Computed values

Task: estimate the GFN1-xTB (tight binding) result for ordered Si0.5Ge8.5C [Pm] (long dopant–dopant distance) (remark: doubtful: it includes the strain energy of another functional's geometry).
Answer: pair interaction energy (negative = attractive) 0.047 eV

Q: What does DFT (LDA) give for Ga6In3As8Te [Cm] (intermediate defect pair) (remark: doubtful: it includes the strain energy of another functional's geometry)?
A: The pair interaction energy (negative = attractive) is 0.199 eV.